Computed values

CsCNS (Pnma), +1% biaxial strain in the (001) plane, other dimensions held by PBEsol (remark: doubtful) -> hole conductivity effective mass (directional harmonic mean) 5.228 mₑ
SbBN2 (P-3m1, trigonal), +4.5% [0001] uniaxial strain by rev-vdW-DF2 -> hole conductivity effective mass (directional harmonic mean) 0.587 mₑ, strain energy 1.804 meV atom⁻¹, uniaxial tensile stress (negative in compression) 0.957 GPa
V2NbTa2C5 (Cm), +3.6% shear strain between [100] and [010] by PBE -> calculated band gap E_g 0.00 eV
α-quartz SiO2 (P3221), +2.4% uniaxial strain along [0001] by SevenNet-0+D3(BJ) (machine-learned potential) -> strain energy 2.097 meV atom⁻¹, uniaxial tensile stress (negative in compression) 2.226 GPa
GeSi3O8 (P-4m2, tetragonal) by r2SCAN -> a-axis lattice constant 5.315 Å, c 7.550 Å, volumetric mass density 2.218 g/cc, mean NN distance 1.611 Å
Hf3NbN4 (C2/c, monoclinic) by r2SCAN -> DOS within ~0.4 eV of E_F 0.302 states/eV per atom
Cs2AuBiI6 (P4/mmm, tetragonal) by PBE (remark: doubtful) -> DOS within ~0.2 eV of E_F 0.140 states/eV per atom
HfV3O8 (C222, orthorhombic) by LAK -> DOS within ~0.4 eV of E_F 0.493 states/eV per atom, spin polarization ratio near the Fermi energy 99.97 %, maximum local spin moment 1.183 μ_B
Mg3ZnO4 (P3m1, trigonal) by GW (G0W0 from PBEsol) -> calculated minimum direct band gap 3.924 eV
EuCdZnP2 (P3m1, trigonal), (11-20) in-plane biaxial strain of +3% by PBEsol -> net spin moment 1.40 Bohr magnetons per atom
Al2B2SbP3 (Fmm2, orthorhombic) by HSE06 -> calculated minimum direct band gap 0.613 eV
wurtzite GaN, +2% equibiaxial strain in (0001), other strain components zero by HSE06+D3(BJ) -> calculated minimum direct band gap 2.659 eV; vs measured: unstrained GaN (2H, P63mc): band gap 3.5 eV (2 K, gap at Gamma)